First-principles data

crystal	system	method	remark	net s spin on the atom (in its PAW sphere) [electrons]	net p spin on the atom (in its PAW sphere) [electrons]	net d spin on the atom (in its PAW sphere) [electrons]
low-density non-crystalline InGaZnO₄ (mass density 4.75 g/cm³)	Zn atom (neighbours O at 1.81, 1.83 and 2.15 Å; nearest metal Ga at 3.22 Å; 4.5 Å from the defect) at an O vacancy (charge +1; the missing O was bonded to 3 In and 1 Ga; nearest metals In at 2.3 Å, Ga at 2.3 Å, In at 2.4 Å, In at 2.5 Å and In at 3.6 Å)	HSE06 on r2SCAN geometries	a learned potential made the glass; this form is never the stable one in HSE06	-0.002	-0.002	0.002